Task: estimate the LAK on r2SCAN geometries result for an In atom (bonded to 5 O at 2.08 to 2.19 Å) in amorphous InGaZnO4 (cooled at 3 K/ps) (defect-free, quenched sample 2) (remark: such values missed their lab check, which had only other elements; a learned potential made the glass).
Answer: indium-115 quadrupolar coupling C_Q -137 MHz

Q: What does B2GP-PLYP-D3(BJ)//ωB97X-D3(BJ) give for the gas-phase bond fission of SbO(OH) yielding Sb(OH) + O (remark: not checked against measurements)?
A: The bond strength (BDE, 0 K) is 4.85 eV.

Q: What does r2SCAN+rVV10 give for a free-standing (100) film of 6 cation layers cut from polar orthorhombic (Pca21) HfO2 (polar axis c, 1×2 cell, bare, doped with 1 Al for Hf and 1 interstitial H per 51 Å² cell, dopants in the second cation layer) (remark: not checked against measurements; includes a lasting rearrangement of the host)?
A: The solution energy E_sol of Al from corundum and H2O, with release of monoclinic HfO2 is -0.365 eV per Al and the vacuum-level offset of the doped film minus that of the undoped film (dopant-side face relative to the opposite face) is 0.24 eV.

Q: What does GGA-PBEsol give for disorder due to antisite defects in ScAl3 in Pm-3m, No. 221 (long-range atomic order 0.74, ordered limit 1, random limit 0)?
A: The density of states at the Fermi level is 0.47 states/(eV atom) and the per-atom energy increase over the pristine crystal is 0.134 eV/atom.

Q: What does rev-vdW-DF2 give for Ni in place of one Mo atom 2.1 Å below the Mo(110) surface?
A: The height of Ni relative to the top atomic plane of the clean surface is -2.23 angstrom, the Ni off-centering distance is 0.10 angstrom, the closest nickel–molybdenum contact distance is 2.67 angstrom, the q_Bader(Ni) is -0.39 e and the Δr_max (host atoms) is 0.14 angstrom.

Task: estimate the r2SCAN+rVV10 result for one HF molecule in SiOCN (amorphous, 11 at% H, model formula Si40O40N18C10H14) (bottleneck geometry for a single cell: centre to nearest atom of the empty glass 2.55 Å, shortest guest–glass separation H···O 2.33 Å) (remark: the glass is a bond-switching model; for the intact gas, which may also react with the glass).
Answer: hop length 3.8 angstrom, net displacement of the most displaced host atom in the barrier-crossing event 0.1 angstrom, ETS − E(shallower site) for that single hop at coarser settings 0.16 eV and diffusion barrier of that individual hop from its more stable site, with coarser settings 0.31 eV

Q: What does r2SCAN+rVV10//rev-vdW-DF2 give for CF4(ads) → CF3(ads) + F(ads) on the Rh(211) surface (remark: not checked against measurements; the slab's lower magnetic state isn't used)?
A: The reaction energy at infinite separation of the adsorbed species is -0.95 eV.

Task: estimate the r²SCAN result for an O atom (bonded to 2 In, 1 Ga and 1 Zn; 2.52 Å from the defect) at an O vacancy holding one H (charge -1; as H on metal; the missing O was bonded to 2 In, 1 Ga and 1 Zn; nearest metals Zn at 1.8 Å, In at 1.8 Å, Zn at 2.5 Å, In at 2.7 Å and In at 3.5 Å) in a-In–Ga–Zn–O with cation ratio In:Ga:Zn = 4:1:1 (remark: not checked against measurements; a learned potential made the glass; it may ionize in a larger cell; metals trap two of the electrons, and in HSE06 such forms are almost never as stable as charge +1; without the cell's charged background, about 0.2 eV higher per unit of positive charge; with the core hole its sign may differ).
Answer: O 1s binding energy shift without final-state effects, relative to the O average in the defect-free film 0.62 eV and initial-state contribution to the O 1s binding energy shift, referenced to the same atom with no defect present 0.10 eV

Task: estimate the optB86b-vdW on r2SCAN geometries result for Mn on N's site in HfN in Fm-3m (remark: not checked against measurements).
Answer: Mn impurity formation energy, referenced to bulk Mn and N2 7.35 eV

Task: estimate the r2SCAN+rVV10 result for the reaction Ru(tmm)(CO)3 → Ru(tmm)(CO)2* + CO (Ru(tmm)(CO)3 = tricarbonyl(trimethylenemethane)ruthenium) at a full inhibitor layer of (dimethylamino)dimethyl(3,3,3-trifluoropropyl)silane (bound by SiMe2(C2H4CF3)(NMe2) + H* → SiC5H10F3* + C2H7N; 0.7 per nm²) on SiOCH model surface of methylated a-SiO2 (2.8 Si-CH3/nm², 1.4 OH/nm²) (simulation cell cross-section 1.45 nm²) (remark: not checked against measurements; one patch of a glass that a learned potential made; the slab may have a lower form).
Answer: TS energy relative to separated reactants 1.34 eV, activation barrier from the adsorbed state 1.94 eV, increase in TS energy caused by the inhibitor, relative to the uninhibited surface, each at its best site 0.14 eV, reaction energy to the adsorbed products, relative to the separated reactants 1.30 eV and reaction energy to the fully separated products, referenced to the separated reactants 1.49 eV

Task: estimate the HISS result for interstitial H near the interfaces of HfO2 on an interfacial SiO2 layer on Si(110) (1.7 Å into the amorphous SiO2 from interface 4, the lower (110) face of Si against SiO2, bonded to 1 O at charge +1, bonded to 2 Hf at charge -1) (remark: one site in one model; its depth differs with its charge; the same calculation in HSE06 missed its lab check).
Answer: (+1/-1) charge transition level above the Si VBM 1.12 eV

Task: estimate the ωB97M-V/SMD//B3LYP-D4 with 12 explicit outer waters result for H⁺ release from aqueous [Co(C2H4NO2)(H2O)4]⁺ to form dissolved [Co(C2H4NO2)(OH)(H2O)3] (ligand, in any protonation state: glycinate) (remark: this method missed its lab check; the method's mean absolute error on like measurements is 1.6 log units).
Answer: ionisation constant pKa at 25 °C 9.0 and standard Gibbs energy of reaction (ΔrG°) at 25 °C 51.4 kJ/mol

Task: estimate the r²SCAN result for a periodically ordered alloy containing 1 C_In per 8 In lattice sites in InP in F-43m, No. 216 (F-43m In7CP8 cell, zero net charge, (111)[11-2] shear deformation with all other strains free to relax).
Answer: interatomic distance of the most elongated In-P neighbor pair at 0% applied shear strain 2.647 angstrom, interatomic distance of the most elongated In-P neighbor pair at 1.4% applied shear strain 2.652 angstrom, interatomic distance of the most elongated In-P neighbor pair at 3.5% applied shear strain 2.657 angstrom, interatomic distance of the most elongated In-P neighbor pair at 7% applied shear strain 2.673 angstrom, interatomic distance of the most elongated In-P neighbor pair at 10.5% applied shear strain 2.694 angstrom and interatomic distance of the most elongated In-P neighbor pair at 14% applied shear strain 2.717 angstrom

Task: estimate the scalar-relativistic MP2 result for the molybdenum–cesium neutral-atom pair in isolation (zero of energy at infinitely separated atoms, lowest electronic state obtained) (remark: not checked against measurements; less sure, as one determinant describes the pair poorly).
Answer: interaction energy at a separation of 2 Å 5.230 eV, interaction energy at a separation of 2.4 Å 1.354 eV, interaction energy at a separation of 2.6 Å 0.635 eV, interaction energy at a separation of 2.8 Å 0.169 eV and interaction energy at a separation of 3 Å -0.133 eV

Task: estimate the transition-state theory on r2SCAN+rVV10 result for the reaction Ru(EtCp)(dmpd) → C14H19Ru* + H* (by C-H scission; Ru(EtCp)(dmpd) = (2,4-dimethylpentadienyl)(ethylcyclopentadienyl)ruthenium) at a full inhibitor layer of bis(dimethylamino)dimethylsilane (bound by SiMe2(NMe2)2 → SiC6H17N2* + ½ H2; 1.9 per nm²) on bare Ru(0001) slab (1.57 nm² surface unit cell, gas-phase pressure of 10 Pa) (remark: not checked against measurements; an unconfirmed saddle; assumes that the H is carried off; the inhibitors move aside, over an unknown barrier; with estimated vibrations).
Answer: lg(r_net / s⁻¹) per site, competing pathways excluded, T = 150 °C -2.7, lg(r_net / s⁻¹) per site, competing pathways excluded, T = 250 °C -2.4 and lg(r_net / s⁻¹) per site, competing pathways excluded, T = 350 °C -2.2

Q: What does r2SCAN+rVV10 give for the reaction HCl(g) → Cl(surface) + 1/2 H2(g) on Cl-adsorbed NiAl(110) (θ = 17.3 Cl/nm², initially adsorbate-free surface) (0.92 nm^2 surface supercell) (remark: this method missed its lab check; a rebuilt layer, which a real surface needn't reach)?
A: The mean energy of reaction for building up this coverage from zero is -1.03 eV.

Q: What does rev-vdW-DF2 give for the breakdown of adsorbed Al(N(CH3)2)2F into surface-bound Al(N(CH3)2)F and N(CH3)2 fragments on the aluminum-terminated (100) face of RuAl (remark: this method missed its lab check)?
A: The forward activation barrier from the adsorbed reactant is 1.31 eV and the transition-state energy referenced to the vapor-phase reactant is -2.11 eV.

Q: What does DD-r2SCAN give for substitutional Si on the Ga site complexed with a missing P atom in zinc-blende GaP (lowest formation energy configuration for each q) (remark: the pair may not be bound; not checked against measurements)?
A: The lowest principal value of the force dipole tensor at defect charge q = +2, Fermi level at the top of the valence band (positive when it dilates the crystal) is 0.6 eV, the median eigenvalue of Pij for q = +2 and EF = Ev (positive = lattice expansion) is 0.6 eV and the elastic dipole tensor, max. principal value (q = +2, EF at VBM, > 0 for expansion) is 1.5 eV.

Task: estimate the rev-vdW-DF2 on r2SCAN+rVV10 geometries result for one Ar atom in hydrogenated amorphous silicon (a-Si:H) containing 10% hydrogen (H12Si108 supercell) (bottleneck of one simulation box, all-Si ring of size 11, nearest atom of the unperturbed glass 1.8 Å from the center, minimum guest–host separation r(Ar···H) = 2.40 Å) (remark: not checked against measurements; a learned potential made the glass; bonds of the glass change).
Answer: energy barrier for permeation from the gas phase to the highest saddle point on the most favourable path through the glass 3.82 eV and ETS − E_min for diffusion (TS: highest point of the easiest path through the glass, min: lowest-energy site) 4.04 eV

Q: What does ωB97M-V//ωB97X-D3(BJ) give for the gas-phase dissociation InH2(NHMe)⁻ → InH2⁻ + NHMe (remark: not checked against measurements)?
A: The 0 K dissociation energy is 1.92 eV.

Q: What does rev-vdW-DF2 give for Al/Ir-terminated IrAl(110) with adsorbed Al(CH2CHCH2)I2 (remark: this method missed its lab check)?
A: The adsorption energy (negative values indicate binding) is -3.72 eV and the formation energy (reference phases: Al(s), CH4(g), HI(g), H2(g)) is -2.26 eV.

Q: What does PBE0-D3(BJ)//ωB97X-D3(BJ) give for the gas-phase dissociative ionization e⁻ + SiBr(OMe)3 → SiBr(OMe)2⁺ + OCH3 + 2 e⁻ (remark: not checked against measurements)?
A: The 0 K thermochemical threshold energy is 11.60 eV.

Task: estimate the PBEsol (partly with r2SCAN force constants) + T-matrix and Boltzmann transport result for substitutional Zr on the Ga site in zinc-blende GaAs (+1 charge state, 1 × 10²⁰ defects per cm³, excluding phonon scattering by free carriers) (remark: the same calculation in r2SCAN missed its lab check on dopants that give free carriers; from a small supercell, whose images affect the defect strongly).
Answer: lattice thermal conductivity κL at room temperature in the mass-only approximation for defect scattering 34.5 W/m·K

Task: estimate the binary-encounter-Bethe (BEB) theory on Hartree-Fock orbitals with an ωB97M-V threshold result for gaseous Si(OtBu) (name: (tert-butoxo)silicon) (remark: not checked against measurements).
Answer: Maxwellian-averaged ionization rate coefficient at an electron temperature of 2 eV 1.4e-15 m³/s, Maxwellian-averaged ionization rate coefficient at an electron temperature of 3 eV 6.1e-15 m³/s, Maxwellian-averaged ionization rate coefficient at an electron temperature of 5 eV 2.7e-14 m³/s and Maxwellian-averaged ionization rate coefficient at an electron temperature of 10 eV 1.2e-13 m³/s

Q: What does transition-state theory on r2SCAN+rVV10 give for the reaction MoO2Cl2 → MoO2Cl* + Cl* at a full inhibitor layer of diethyl sulfide (bound by Et2S → C2H5S* + C2H5*; 2.2 per nm²) on bare TiN(100) (1.78 nm² cell, gas at 10 Pa) (remark: not checked against measurements; its electronic state is in doubt; the product can fall back, so it assumes a further step that takes 1 s; with estimated vibrations)?
A: The lg(r_net / s⁻¹) per site, competing pathways excluded, T = 250 °C is 2.7, the lg(r_net / s⁻¹) per site, competing pathways excluded, T = 400 °C is 2.7 and the lg(r_net / s⁻¹) per site, competing pathways excluded, T = 550 °C is 2.4.

Q: What does rev-vdW-DF2 give for a stack of 7 WSe2 monolayers arranged as AbA BcB CaC AbA BcB CaC AbA (stacking listed bottom to top, anions in uppercase) (remark: not checked against measurements)?
A: The V_2 − V_1 (mean electrostatic potential at each layer's atoms, layers numbered from the bottom) is -43.0 mV, the V_3 − V_2 (mean electrostatic potential at each layer's atoms, layers numbered from the bottom) is -53.7 mV, the V_4 − V_3 (mean electrostatic potential at each layer's atoms, layers numbered from the bottom) is -54.0 mV, the V_5 − V_4 (mean electrostatic potential at each layer's atoms, layers numbered from the bottom) is -54.0 mV, the V_6 − V_5 (mean electrostatic potential at each layer's atoms, layers numbered from the bottom) is -54.1 mV and the V_7 − V_6 (mean electrostatic potential at each layer's atoms, layers numbered from the bottom) is -62.6 mV.

Task: estimate the r2SCAN+rVV10 result for a stack of MoS2, WS2 and WS2 (bottom to top) in AbA BcB CaC stacking (bottom-up stacking notation, uppercase anions, strained into a commensurate 1×1 cell) (remark: not checked against measurements).
Answer: Δne transferred upwards from layer 1 to layer 2 0.67 ×10¹² cm⁻² and Δne transferred upwards from layer 2 to layer 3 1.70 ×10¹² cm⁻²

Task: estimate the scalar-relativistic r2SCAN result for an isolated pair of neutral B and Sr atoms (lowest electronic state found, spin-unrestricted).
Answer: spin-squared expectation value ⟨S²⟩ at 0.125 Å 0.75, spin-squared expectation value ⟨S²⟩ at 0.15 Å 0.75, spin-squared expectation value ⟨S²⟩ at 0.2 Å 0.75, spin-squared expectation value ⟨S²⟩ at 0.25 Å 0.75, spin-squared expectation value ⟨S²⟩ at 0.3 Å 0.75 and spin-squared expectation value ⟨S²⟩ at 0.35 Å 0.75

Task: estimate the CCSD(T)//ωB97X-D3(BJ) result for O⁻ production by DEA to gas-phase IrOBr3 with IrBr3 as the neutral fragment (remark: not checked against measurements; some of this molecule's thresholds have a large triples correction).
Answer: 0 K thermochemical threshold energy 2.72 eV

Q: What does transition-state theory on optB88-vdW//r2SCAN+rVV10 give for the reaction O-H* + MoO2Cl2 → O-MoO2Cl* + HCl at a full inhibitor layer of (dimethylamino)trimethylsilane (bound by SiMe3(NMe2) + H* → SiC3H9* + C2H7N; 2.5 per nm²), less one molecule per cell, on a-Si2N2O surface with 1.7 NH2 nm⁻², 3.4 OH nm⁻² and 3.4 NH nm⁻² (1.18 nm² surface unit cell, gas-phase pressure of 10 Pa) (remark: not checked against measurements; its edge-sharing tetrahedra may be unusually reactive; one patch of a glass that a learned potential made; the slab has a lower form; with estimated vibrations)?
A: The Arrhenius activation energy of the reaction from the adsorbed state at 400 °C is 0.47 eV, the log10 of the rate constant from the adsorbed state in s⁻¹ at 400 °C is 9.7 and the log10 of the reactive sticking coefficient at 400 °C is -0.9.

Q: What does r2SCAN+rVV10 give for Ge2H6 adsorbed on hydroxylated α-Al2O3(0001), with 15.3 bridging OH per nm² (coverage 0.73 per nm², intact)?
A: The net atoms-in-molecules (Bader) charge on the adsorbate is 0.02 e and the ΔE_vac on adsorption is 0.08 eV.

Task: estimate the rev-vdW-DF2 result for the (213) surface plane of TaAl3 in I4/mmm, No. 139 (outer planes as cut: Ta/Al/Al/Al at depths of 0.0/0.4/0.7/1.1 Å, axes: 3.8 × 3.8 × 8.6 Å) (remark: not checked against measurements).
Answer: specific surface energy (at mid-range chemical potentials) 2.65 J m⁻², specific surface energy (Al-poor limit) 2.54 J m⁻² and specific surface energy (Al-rich limit) 2.75 J m⁻²